Calculated properties

With transition-state theory on HSE06//r²SCAN+rVV10 with r²SCAN+rVV10's prefactor, we obtain for a single O adatom on bare InP(110) (remark: the same calculation in r2SCAN+rVV10 missed its lab check on barriers) a rate per path of hopping in the second easiest direction (25 °C) of 1.2e-29 s⁻¹, a rate per path of hopping in the second easiest direction (100 °C) of 2.8e-21 s⁻¹, a rate per path of hopping in the second easiest direction (250 °C) of 1e-11 s⁻¹ and a rate per path of hopping in the second easiest direction (400 °C) of 2e-06 s⁻¹.